* Ba2SrGaO (P4/mmm): DFT-HSE06 enthalpy of formation -1.2 eV/atom
* SrY4Te5 (R-3m, #166): PET-OMat-S (machine-learned potential) enthalpy of formation -1.4 eV/atom
* tantalum dioxide (TaO2) (P2_1/c, #14): DFT-HSE06 (remark: doubtful: it includes the strain energy of another functional's geometry) enthalpy of formation -2.7 eV/atom
* Ba2CaAu (Pmmn, #59): LAK (remark: doubtful: it includes the strain energy of another functional's geometry) enthalpy of formation -0.4 eV/atom
* zinc-blende mercury telluride: LAK enthalpy of formation 0.0 eV/atom [measured: formation enthalpy = -7.6 kcal/mol (298 K)]
* C18H12AgS12 (P-1, #2): r2SCAN+SOC (remark: doubtful: it includes the strain energy of another functional's geometry) enthalpy of formation 0.1 eV/atom
* CoPdNiSi6 (P3m1, #156): DFT-HSE06 (remark: doubtful: it includes the strain energy of another functional's geometry) enthalpy of formation -0.3 eV/atom
* Pb2SnTiO6 (Fm-3m, #225): MACE-MPA-0 (machine-learned potential) enthalpy of formation -2.0 eV/atom